* the Σ35 (513)[11-2] symmetric tilt grain boundary in fcc Cu: r2SCAN (remark: this method missed its lab check) grain boundary energy (γgb) 0.798 J m⁻², interfacial excess volume per unit area 0.25 angstrom